DFT results

compound & symmetry & method & result \\
\hline
HfMnGa & Amm2 & r2SCAN meta-GGA & formation energy -0.4 eV/atom \\
YbFe$_5$P$_3$ & Pnma & r2SCAN meta-GGA & mean Bader basin volume (Yb) 13.7 Å³; mean Bader basin volume (Fe) 11.0 Å³; mean Bader basin volume (P) 16.7 Å³ \\
SrBi$_2$PuO$_8$ & Cmmm & r2SCAN meta-GGA & states at Fermi level with spin-orbit coupling 0.16 per eV per atom \\
CsYMgSe$_3$ & P2$_1$/m & r2SCAN+rVV10 & hole mass (at 3° from a) 0.74 m_e; hole mass (along b) 1.5 m_e; hole mass (at 3° from the normal to the ab plane) 9.4 m_e \\
Fe$_5$Ga$_2$Al & I4/mmm & r2SCAN meta-GGA & calculated band gap 0.0 eV \\
HfZn$_2$Al$_3$ & Cmmm & r2SCAN meta-GGA & elastic constant (C44) 84.9 GPa; elastic constant (C55) 81.7 GPa; elastic constant (C66) 77.7 GPa \\
Ni3CoF8 & C222 & r2SCAN+U shifted to the HSE06 gap & refractive index at long wavelengths 1.52; electronic permittivity 2.31; refractive index at 589 nm 1.53; birefringence at long wavelengths 0.033; birefringence at 589 nm 0.035; Abbe number 61 \\
BaSn$_2$GeBr$_8$ & P2/m & r2SCAN+rVV10 & nearest neighbours (Ge–Br) 2.79 Å; nearest neighbours (Sn–Br) 2.96 Å; nearest neighbours (Ba–Br) 3.17 Å \\
Ca$_3$Ag$_2$Sn & P$\bar{3}$m1 & r2SCAN meta-GGA & unscreened plasma energy of free electrons 3.16 eV; lowest plasmon 10.90 eV; plasmonic quality −ε1/ε2 at 633 nm 0.54; sunlight absorbed by an opaque piece 39 %; daylight through a 10 nm film 43 %; width of hyperbolic range 0.00 eV \\
L11 PtAg & R-3m & r2SCAN meta-GGA & unscreened plasma energy of free electrons 7.14 eV; least unscreened plasma energy over polarisations 5.54 eV; lowest plasmon 23.57 eV; plasmonic quality −ε1/ε2 at 633 nm 0.59; sunlight absorbed by an opaque piece 31 %; daylight through a 10 nm film 31 % \\
Nb$_2$Co$_3$Rh$_3$ & Pmmm & r2SCAN meta-GGA & shear modulus 106 GPa; Young's modulus 274 GPa; Poisson ratio 0.29; density 10.4 g/cm³; hydrostatic bulk modulus 216 GPa; universal anisotropy index 1.3 \\
triclinic C4H6CdClN2O4P & P-1, #2 & r2SCAN+rVV10 & electron effective mass 13.00 m_e \\
Th$_3$NbN$_6$ & Cmc2$_1$ & r2SCAN meta-GGA & volume 16 Å³/atom \\
KHgScF$_6$ & P$\bar{3}$1c & r2SCAN meta-GGA & field gradient Vzz (K) 0.28 ×10²¹ V/m²; field gradient's asymmetry (K) 0.00; quadrupole coupling size (K) 0.415 MHz; highest NQR line (K) 0.208 MHz; field gradient Vzz (Sc) 1.47 ×10²¹ V/m²; field gradient's asymmetry (Sc) 0.00 \\
RbBaBiBr$_6$ & P$\bar{3}$1c & r2SCAN+rVV10 & field gradient Vzz (Rb) 1.24 ×10²¹ V/m²; field gradient's asymmetry (Rb) 0.00; quadrupole coupling size (Rb) 4.01 MHz; highest NQR line (Rb) 2.00 MHz; field gradient Vzz (Ba) 4.98 ×10²¹ V/m²; field gradient's asymmetry (Ba) 0.00 \\
LaMg$_5$Ge$_2$ & Immm & r2SCAN meta-GGA & field gradient Vzz (La) 10.5 ×10²¹ V/m²; field gradient's asymmetry (La) 0.13; quadrupole coupling size (La) 52.5 MHz; highest NQR line (La) 11.2 MHz; field gradient Vzz (Ge) 5.16 ×10²¹ V/m²; field gradient's asymmetry (Ge) 0.26 \\